We ran BEEF-vdW on RhNi4CuAl6 (Amm2) and found that its density of states within about 0.4 eV of the Fermi level is 0.385 states/eV per atom. We ran HSE on the Cd_Mg defect in Mg2Cu3P (P63/mmc) (1 of 12 replaced) and found that its density of states within about 0.4 eV of the Fermi level is 0.170 states/eV per atom.